DFT results

| formula | symmetry | functional | result |
|---|---|---|---|
| W2Mo2O11Cl2 | C2 | r2SCAN+rVV10 | cell volume per atom 15.5 Å3/atom |
| Ba3Ta5O15 | P4/mbm | r²SCAN | magnetic moment 0.00 μB per atom |
| cesium lithium chloride (CsLi$_4$Cl$_5$) | Cmcm | PBE | cell volume per atom 23.8 Å3/atom |
| Ag1 P5 Si3 Zn1 | P1 | r²SCAN | high-frequency dielectric constant ε$_∞$ (r2SCAN) 11.38 |
| europium nickel germanide (EuNi$_2$Ge$_2$) | I4/mmm | r²SCAN | magnetic moment 0.00 μB per atom |
| rubidium magnesium chromium fluoride (Rb$_2$MgCrF$_6$) | P4/mmm | r2SCAN+U | volumetric mass density 4.22 g/cc; decomposition energy (negative if stable) 36 meV per atom |
| PbLuO2Cl | P21/m | HSE06 | theoretical minimum direct band gap 4.32 eV; theoretical band gap with SOC 4.11 eV; volumetric mass density 7.64 g/cc; decomposition energy (negative if stable) 73 meV per atom |
| ruthenium boride (RuB$_3$) | P$\bar{6}$m2 | PBEsol | E$_f$ -0.19 eV/atom |